DFT results

Ba2N2Br [C2/c, monoclinic], -1.6% [100] uniaxial strain / HSE06 / calculated band gap: 0.00 eV